Computed values

Formula	Space group	Functional	Remark	Result
MoCo3Si4	R3	MACE-MPA-0 (machine-learned potential)	-	elastic constant C44 109.7 GPa; Poisson's ratio νH in the Hill approximation 0.283; vL (polycrystal) 7.115 km/s; isotropic aggregate VS 3.915 km/s; ΘD (elastic) 570.5 K
NaTlMnH6	F-43m	PBEsol+DMFT	not the ground state	maximum dynamically screened moment of a d shell in the paramagnetic state 3.160 Bohr magnetons; largest instantaneous d-shell magnetic moment 3.360 Bohr magnetons
Mg4PdZn2	R-3m	r2SCAN	-	mass density 4.297 g/cm^3; average distance from each atom to its closest neighbor 2.717 Å; unit-cell edge length a 4.537 Å; lattice parameter c 21.75 Å; average Zn-site bond length (11 nearest neighbors) 2.865 Å
Ca2TaCo4Si3	P-4m2	PBEsol	-	elastic constant C33 184.5 GPa; elastic constant C44 64.36 GPa; Poisson's ratio νH in the Hill approximation 0.306; vL (polycrystal) 5.768 km/s; isotropic aggregate VS 3.050 km/s; ΘD (elastic) 410.9 K